Simulation summary

ZnMn3O7 (R-3), Cd substituting for Zn, 1 in 4 by HSE06 hybrid DFT (remark: not the ground state) -> ΔE_sub 0.98 eV
orthorhombic VMo2TaS8 (Pmm2), indium-on-molybdenum substitution (In_Mo) (site 2 of 2), site fraction 1/4 by rVV10 -> ΔE_sub 3.98 eV
Au7Ag6 (R-3m), Cd substituting for Ag (16-fold site), 1 in 24 by PET-MAD-S 1.6 (machine-learned potential) -> ΔE_sub -0.50 eV
rhombohedral Ba4N2F (R-3m), oxygen-on-nitrogen substitution (ON), site fraction 1/8 by r2SCAN meta-GGA -> ΔE_sub -3.57 eV
Mg2YAu (F-43m), Sc substituting for Y, 1 in 8 by MS2 (remark: doubtful: it includes the strain energy of another functional's geometry) -> ΔE_sub 0.14 eV
rhombohedral BaBiO3, magnesium-on-bismuth substitution (MgBi) (site 1 of 2), site fraction 1/6 by DFT (PBEsol) -> ΔE_sub -2.49 eV
monoclinic In2Al5As6Sb (Cm), lead-on-aluminum substitution (PbAl) (site 1 of 5), site fraction 1/10 by r²SCAN-L (remark: doubtful: it includes the strain energy of another functional's geometry) -> ΔE_sub 1.79 eV
post-perovskite MgGeO3 (Cmcm), Si substituting for O (4-fold site), 1 in 30 by DFT-LDA (remark: doubtful: it includes the strain energy of another functional's geometry) -> ΔE_sub 8.81 eV
ZrTaC2 (P3m1), Pb substituting for Ta (site 2 of 3), 1 in 9 by SG4 (remark: doubtful: it includes the strain energy of another functional's geometry) -> ΔE_sub 7.78 eV
stannite Cu2CdSnSe4, hafnium-on-tin substitution (HfSn), site fraction 1/4 by r2SCAN meta-GGA -> ΔE_sub -2.24 eV
monoclinic ZrTi4 (C2/m), scandium-on-titanium substitution (ScTi), site fraction 1/24 by HSE06 hybrid DFT -> ΔE_sub 0.25 eV
tetragonal KTlTe2 (I4/mcm), antimony-on-tellurium substitution (SbTe), site fraction 1/16 by optPBE-vdW (remark: doubtful: it includes the strain energy of another functional's geometry) -> ΔE_sub 1.32 eV